First-principles data

CsKVF7 (space group Cmme, No. 67) by r2SCAN+U -> density 3.28 g cm⁻³, energy above the convex hull of competing phases 45 meV atom⁻¹
ZnSnP2 (space group Pmc21) by HSE -> calculated lowest direct bandgap 1.41 eV, density 4.49 g cm⁻³, energy above the convex hull of competing phases 9 meV atom⁻¹ [experiment: ZnSnP2 (I-42d): band gap 1.62 eV; ZnSnP2 (chalcopyrite, I-42d): density 4.527 g/cm³ (X-ray)]
Cs2AgCuCl6 (space group Fm-3m, No. 225) by r2SCAN+rVV10 -> average volume per atom 24.9 A^3/atom
CdCl2 (cadmium chloride) (space group R-3m, No. 166) by vdW-DF3-opt2 -> magnetic moment 0.00 μ_B/atom
Ca4Bi2N (space group I4/mmm, No. 139) by GGA-PBE -> average volume per atom 27.5 A^3/atom
Hf5Sn2Sb2 (space group Cmcm, No. 63) by r2SCAN+rVV10 -> density 11.87 g cm⁻³, energy of cohesion 5.64 eV/atom, DOS at the Fermi level 0.305 per eV per atom
BaSrCuO3 (space group Imm2, No. 44) by r²SCAN -> magnetic moment 0.00 μ_B/atom
LiPbF3 (space group P6_3, No. 173) by r2SCAN+rVV10 -> average volume per atom 12.2 A^3/atom